Simulation summary

HSE06 gives Cl₂LiTl in Cmcm, orthorhombic (on the lattice of LiTlBr2) a calculated band gap of 4.38 eV.

optB86b-vdW gives Ge₃MoNbTi₃ in P4mm, tetragonal a calculated band gap of 0.00 eV.